First-principles data

- 1T-palladium ditelluride, under +2.25% shear between [0001] and [1-100]: GGA-PBEsol DOS within ~0.2 eV of EF 0.490 states/eV per atom, average Fermi velocity 6.377 10⁵ m/s, elastic strain energy 0.808 meV per atom, shearing stress (τ) 0.545 GPa